Simulation summary

compound & system & theory & remark & electronic energy change of the reaction, ΔE [eV] & Gibbs free energy of reaction at 200 °C and 1 bar partial pressure of each gas [eV] & Gibbs free energy of reaction at 300 °C and 1 bar partial pressure of each gas [eV] & Gibbs free energy of reaction at 400 °C and 1 bar partial pressure of each gas [eV] \\
\hline
reaction Ru(tmm)(CO)3(g) + 11 O3(g) → Ru(s) + 4 CO2(g) + 3 CO(g) + 11 O2(g) + 3 H2O(g) & tmm: trimethylenemethane & RPBE//rev-vdW-DF2 & this method missed its lab check, putting depositions too far uphill & -36.82 & -42.98 & -44.28 & -45.54 \\
reaction MoH2Cp2(g) + 2 NH3(g) → Mo(s) + 4 C2H4(g) + 2 HCN(g) & - & r2SCAN+rVV10//rev-vdW-DF2 & this method missed its lab check, putting depositions too far uphill & 4.46 & 1.65 & 1.11 & 0.57 \\
reaction Co(acac)3(g) + AlH3(N(CH3)3)(g) → CoAl(s) + 11/2 C2H4(g) + HCN(g) + 6 CO(g) + 5 H2(g) & acac: acetylacetonate & optB88-vdW//rev-vdW-DF2 & this method missed its lab check, putting depositions too far uphill & 12.70 & -0.15 & -2.47 & -4.77 \\
reaction Rh(acac)(CO)2(g) + 3/2 Al(CH3)3(g) → Rh(s) + 3/2 Al(acac)(CH3)2(g) + 1/8 Hacac(g) + 3/8 CO2(g) & Hacac: acetylacetone (enol), acac: acetylacetonate & r2SCAN+rVV10//rev-vdW-DF2 & this method missed its lab check, putting depositions too far uphill & -4.56 & -3.65 & -3.49 & -3.33 \\